Calculated properties

compound, symmetry, method, bulk modulus [GPa]
Co3Ga2Mn, "Cmmm, #65", r2SCAN, 169
Mg5Ni4Y9, "P4/mmm, #123", r2SCAN, 54
AgF2, "Cmce, #64", r2SCAN, 53
Cu2MgY2, "P4/mbm, #127", r2SCAN, 65
Ir7W, "Fm-3m, #225", r2SCAN, 377
C10H19NO, P21, r²SCAN+rVV10, 12
Ga3LaRh, "Cmcm, #63", r2SCAN, 100
Al2CuGaLa, "Imm2, #44", r2SCAN, 86